At the LAK on r²SCAN geometries level, an H atom (neighbours Ga at 1.65 Å (which has 3 O), Zn at 1.84 Å (3 O); nearest O at 2.63 and 2.71 Å) at an O vacancy holding one H (charge -1; as H on metal; the missing O was bonded to 2 Ga and 2 Zn; nearest metals Ga at 1.7 Å, Zn at 2.1 Å, Ga at 2.3 Å, Zn at 2.4 Å and Zn at 2.8 Å) in amorphous gallium-zinc oxide (1:1 Ga:Zn) (remark: such values missed their lab check, which had only other elements; a learned potential made the glass; it may ionize in a larger cell; metals trap two of the electrons) shows a quadrupolar coupling C_Q(²H) of 0.066 MHz and an EFG asymmetry parameter η of 0.31. According to LAK on r²SCAN geometries, an H atom (of a hydroxyl; nearest O at 0.986 and 1.88 Å; its O has In at 2.23 Å (which has 6 O), In at 2.38 Å (5 O), In at 2.59 Å (5 O)) at interstitial H (charge -1; as a hydroxyl; nearest metals In at 2.5 Å, In at 2.6 Å, In at 2.8 Å, In at 2.9 Å and In at 3.0 Å) in amorphous In2O3 (remark: such values missed their lab check, which had only other elements; a learned potential made the glass; it may ionize in a larger cell; metals trap two of the electrons, and in HSE06 such forms are almost never as stable as charge +1; includes a lasting rearrangement of the glass) has a quadrupolar coupling C_Q(²H) of 0.231 MHz and an EFG asymmetry parameter η of 0.07. At the LAK on r²SCAN geometries level, an H atom (neighbours Zn at 1.66 Å (which has 3 O), In at 1.89 Å (4 O); nearest O at 2.61 and 2.66 Å) at an O vacancy with one H 2.6 Å away (charge +1; as H on metal; the missing O was bonded to 1 In and 3 Zn; the metals nearest to the vacant site are Zn at 2.4 Å, Zn at 2.6 Å, Zn at 2.7 Å, In at 2.9 Å and Zn at 3.1 Å) in amorphous In-Zn oxide (In:Zn = 1:5) (remark: such values missed their lab check, which had only other elements; a learned potential made the glass; includes a lasting rearrangement of the glass) shows a quadrupolar coupling C_Q(²H) of 0.067 MHz and an EFG asymmetry parameter η of 0.37. According to r2SCAN, an H atom (neighbours In at 1.79 Å (which has 3 O), Ga at 1.95 Å (4 O); nearest O at 2.27 and 2.58 Å) at an O vacancy with one H 2.9 Å away (charge -1; as H on metal; the missing O was bonded to 3 In; the metals nearest to the vacant site are In at 1.9 Å, In at 1.9 Å, In at 2.0 Å, Zn at 2.9 Å and Ga at 3.5 Å) in amorphous InGaZnO4 generated with a cooling rate of 3 K/ps (remark: such values missed their lab check, which had only other elements; a learned potential made the glass; metals trap two of the electrons, and in HSE06 such forms are almost never as stable as charge +1; includes a lasting rearrangement of the glass) has a quadrupolar coupling C_Q(²H) of 0.052 MHz and an EFG asymmetry parameter η of 0.33.